DFT results

Q: What does DFT-HSE06 give for a Ga dangling bond (backed by two As and one O) with added F near the interface of Al2O3 on cation-terminated In0.5Ga0.5As(001) (0.3 Å inside In0.5Ga0.5As from interface 2, where its bottom cation-terminated (001) surface meets Al2O3) (remark: one site in one model; the site was built around H, so may be tight; a lower structure may be missing; the passivant also bonds to other atoms; not checked against measurements)?
A: The binding energy (positive if bound) relative to interstitial F 6.6 Å into the In0.5Ga0.5As (Fermi level at the VBM of In0.5Ga0.5As) is 1.59 eV, the binding energy (positive if bound) relative to interstitial F 6.6 Å into the In0.5Ga0.5As (Fermi level at mid-gap of In0.5Ga0.5As) is 1.74 eV and the binding energy (positive if bound) relative to interstitial F 6.6 Å into the In0.5Ga0.5As (Fermi level at the CBM of In0.5Ga0.5As) is 1.74 eV.